- gas-phase reaction CBr → C + Br: a collision-limit estimate on ωB97M-V//PBE0-D3(BJ) (remark: not checked against measurements) log10 of an upper bound on the high-pressure rate constant in s⁻¹ (200 °C) -20.4, log10 of an upper bound on the high-pressure rate constant in s⁻¹ (300 °C) -14.2, log10 of an upper bound on the high-pressure rate constant in s⁻¹ (400 °C) -9.8
- gas-phase reaction PCl2(SMe) → PCl2 + SMe: a collision-limit estimate on CCSD(T)//PBE0-D3(BJ) (remark: not checked against measurements) log10 of an upper bound on the high-pressure rate constant in s⁻¹ (200 °C) -9.4, log10 of an upper bound on the high-pressure rate constant in s⁻¹ (300 °C) -4.5, log10 of an upper bound on the high-pressure rate constant in s⁻¹ (400 °C) -1.1